| formula | space group | case | functional | remark | result |
|---|---|---|---|---|---|
| bare, unpassivated (-111) surface of the monoclinic polymorph of HfO2 | - | Si atom (in C4H12NSi; bonded to N and 2 C, and to O of the surface) of reacted SiMe2(NMe2)2 (split into C4H12NSi (on Hf and O) and C2H6N (on Hf)), adsorbate coverage of 0.76 per nm² | r2SCAN ΔSCF on r2SCAN+rVV10 geometries | its lab check passed, but had no case like this; other products may be lower | Si 2p3/2 BE (vs. E_vac of the adsorbate-free surface, one-point calibration to experiment) 106.78 eV |
| bare C54 TiSi2(001) surface | - | dicarbonyl(methylcyclopentadienyl)(nitrosyl)molybdenum adsorbed, surface cell area 1.57 nm² | optB88-vdW//r2SCAN+rVV10 | not checked against measurements; the adsorbed molecule has a nearly broken bond; the slab has a lower form | molecular E_ads, negative for exothermic adsorption -4.21 eV |
| beta-Si3N4 | P63/m | Nb on Si's site, in its lowest form at each charge | r²SCAN | not checked against measurements | algebraically smallest eigenvalue of Pij, the elastic dipole tensor, in the +1 charge state with EF at the valence-band edge (positive if the crystal expands) 10.3 eV; median eigenvalue of Pij for q = +1 and EF = Ev (positive = lattice expansion) 15.8 eV; highest principal component of the elastic dipole tensor, P_max (charge state +1, Fermi level at the valence band maximum, positive for expansion of the host) 18.3 eV |
| gaseous BMe2(NSi2H6)⁻ | - | doublet, anion of: (disilylamino)dimethylborane | ωB97X-D3(BJ) | the ion is at best metastable | B–C distance (center to ligand) 1.611 Å; R_B–N 1.553 Å; carbon–boron–carbon angle 118 degrees; smallest angle subtended at boron by its carbon and nitrogen neighbours 115 degrees; max. bond angle C-B-N 116 degrees |
| a-SiO2 with an OH site density of 4.1 sites/nm² | - | reaction O-H* + HfCp(NMe2)3 → O-Hf(C5H5)(NMe2)2* + HNMe2 (HfCp(NMe2)3 = (cyclopentadienyl)tris(dimethylamido)hafnium) at a full inhibitor layer of butyl(dimethylamino)dimethylsilane (bound by SiMe2(nBu)(NMe2) + H* → SiC6H15* + C2H7N; 2.1 per nm²), less one molecule per cell,, surface cell area 1.45 nm² | rev-vdW-DF2//r2SCAN+rVV10 | not checked against measurements; an unconfirmed saddle; one patch of a glass that a learned potential made; the slab has a lower form | ΔETS (vs. separated reactants) -0.82 eV; Ea from the adsorbed state 0.13 eV; change in transition-state energy due to the inhibitor (inhibited − uninhibited, most favorable site on each) 0.64 eV |
| *BH3 + *F → *BH2 + *HF on Mo(111) | - | - | harmonic transition-state theory on r2SCAN+rVV10//rev-vdW-DF2 | the same calculation in rev-vdW-DF2 missed its lab check on barriers | log10(kf/s⁻¹) at 200 °C, per site at unit coverages -1.2; log10(kf/s⁻¹) at 300 °C, per site at unit coverages 1.4; log10(kf/s⁻¹) at 400 °C, per site at unit coverages 3.1; log10 of the site-normalized backward rate constant in s⁻¹ at unit coverages, 300 °C 11.8 |
| amorphous InGaZnO4 (cooled at 270 K/ps) | - | O atom (bonded to 1 In, 1 Ga and 1 Zn; 2.76 Å from the defect) at interstitial H (charge -1; as a hydroxyl; nearest metals Zn at 2.4 Å, Zn at 2.4 Å, In at 2.5 Å, Ga at 2.6 Å and In at 2.6 Å) | r²SCAN | not checked against measurements; a learned potential made the glass; metals trap two of the electrons, and in HSE06 such forms are almost never as stable as charge +1; without the cell's charged background, about 0.2 eV higher per unit of positive charge; with the core hole its sign may differ | initial-state O 1s core-level binding energy shift relative to the O average in the defect-free film -0.55 eV; initial-state oxygen 1s core-electron binding energy minus that of the same atom without the defect -0.24 eV |
| gaseous SiHMeCl2⁻ | - | doublet, anion of: dichloro(methyl)silane | ωB97X-D3(BJ) | the ion is at best metastable | net Hirshfeld charge on the Si atom 0.10 e; Hirshfeld partial charge on the terminal hydrogen bound to the central silicon -0.11 e; methyl ligand Hirshfeld charge q(Me) -0.20 e; Hirshfeld charge on each Cl atom -0.40 e; Hirshfeld spin population on the Si atom 0.62; Hirshfeld ρs of the terminal H at the central Si 0.03 |